r2SCAN gives Au2BaSi2 (I4/mmm, #139) an energy of formation of -0.47 eV/atom.
r2SCAN predicts that CsF6Ge2Na (Pm, #6) has an energy of formation of -2.57 eV/atom.